MnFe$_6$ (C2/m, #12), (100) facet, 13.1 Å film
functional: r2SCAN meta-GGA
remark: doubtful: it includes the strain energy of another functional's geometry
γ$_{surf}$: 2.58 J/m2